{"compound": "C3H3N3S3", "space_group": "P-1", "system": "at 2 GPa", "method": "r²SCAN+D3(BJ)", "largest H–ligand distance in the first coordination shell [angstrom]": 1.034, "volumetric strain [%]": -10.11}